Computed values

- monoclinic Mg3Na2F8 (C2/m, #12): HSE06 hybrid DFT calculated minimum direct energy gap 9.18 eV
- tetragonal CuLiO (I4/mmm, #139): r2SCANh calculated minimum direct energy gap 2.78 eV, density ρ 4.27 g/cm3, energy above the convex hull of competing phases -3 meV/atom
- orthorhombic CoY3O6 (Cmc2_1, #36): HSE06 hybrid DFT calculated minimum direct energy gap 3.33 eV
- trigonal VIn2Te4 (P-3m1, #164): r2SCAN+rVV10 calculated minimum direct energy gap 0.81 eV, calculated fundamental gap including spin–orbit effects 0.52 eV
- monoclinic Ba(ClO3)2·H2O (C2/c, #15): HSE06 hybrid DFT calculated minimum direct energy gap 7.13 eV
- sulvanite Cu3NbTe4 (P-43m): HSE06 hybrid DFT calculated minimum direct energy gap 2.01 eV, calculated fundamental gap including spin–orbit effects 1.41 eV
- orthorhombic Cr2Bi6O15 (Ccc2, #37): HSE06 hybrid DFT calculated minimum direct energy gap 3.77 eV, density ρ 7.00 g/cm3, energy above the convex hull of competing phases -53 meV/atom
- pyrochlore Sc2Si2O7: HSE06 hybrid DFT calculated minimum direct energy gap 5.79 eV, density ρ 4.30 g/cm3, energy above the convex hull of competing phases 86 meV/atom; vs observed: density 4.28 g/cm³ (pyrochlore)